polar o-phase (Pca21) HfO2 (001) film with 6 layers of metal ions and vacuum on both sides, polar axis c, 1×2 cell, with 3 × (F⁻ added on the positive face and O replaced by F on the negative face) per 52 Å² cell; r2SCAN+rVV10 (remark: not checked against measurements; it may have no barrier to the lower form; only metastable); cation interlayer relaxation Δd_2,3 vs. bulk (counted from the P+ surface): 0.3 %; cation interlayer relaxation Δd_4,5 vs. bulk (counted from the P+ surface): 0.7 %; cation interlayer relaxation Δd_5,6 vs. bulk (counted from the P+ surface): 0.3 %